HSE06 run on RhSn4(001) surface (I41/acd), 5.8 Å thin film finished: calculated VBM–CBM gap = 0.00 eV
HSE12 run on HfPd6Zn5(010) surface (Cmmm), 18.1 Å thin film finished: calculated VBM–CBM gap = 0.00 eV
r²SCAN+D3(BJ) run on Rb2TiF5 (Immm) finished: calculated VBM–CBM gap = 0.50 eV
HSE06 run on La2Fe2Al2C (C2/m) finished: calculated VBM–CBM gap = 0.00 eV
HSE12 run on ScHfSn, thin film exposing the (100) face, thickness ≈ 8 Å, indexed as {110} in the underlying tetragonal cell, Ti substituted for the outermost Sc finished: calculated VBM–CBM gap = 0.00 eV
HSE06 run on TaNbMo2(110) surface (P4/mmm), 9.0 Å thin film finished: calculated VBM–CBM gap = 0.00 eV
PBEsol run on Rb2MgCdF6 (Fm-3m) finished: calculated VBM–CBM gap = 5.08 eV
evGW0@r²SCAN run on CsBH4(001) surface (F-43m), 7.2 Å thin film (remark: doubtful) finished: calculated VBM–CBM gap = 9.44 eV
LDA run on CuSbS2 (C2/c), (001) surface, 5.3 Å film finished: calculated VBM–CBM gap = 0.23 eV [measured: CuSbS2 (Pnma): optical gap = 1.5 eV (surface oxidised to antimony oxide, optical measurements)]
LDA run on Sr2Sb2Te, thin film exposing the (101) face, roughly 12 angstroms thick, using the ordered phase's crystallographic axes, outermost antimony atoms replaced by bismuth (remark: doubtful: the gap is so narrow that the bands may be crossed or inverted) finished: calculated VBM–CBM gap = 0.07 eV
HSE06 run on TiSi2-type TiGe2(110) surface, 6.5 Å thin film finished: calculated VBM–CBM gap = 0.00 eV [measured: bulk TiGe2 (Fddd): band gap = 0 eV (metallic, no gap)]
HSE06 run on LaCu2SnSb(110) surface (P4/nmm), 6.6 Å thin film finished: calculated VBM–CBM gap = 0.00 eV
HSE06 run on Y2Ni3 (Cmce) finished: calculated VBM–CBM gap = 0.00 eV
r²SCAN+D4 run on InGaP2 (P3m1) finished: calculated VBM–CBM gap = 1.03 eV [measured: Ga0.5In0.5P (alloy, F-43m): band gap = 1.9 eV (298 K, direct, random alloy (disordered Ga/In))]
r2SCAN run on Pt2Cu(100) surface (Cmcm), 3.8 Å thin film finished: calculated VBM–CBM gap = 0.00 eV
HSE06 run on LaFe2AlO6(100) surface (Imm2), 11.1 Å thin film finished: calculated VBM–CBM gap = 2.23 eV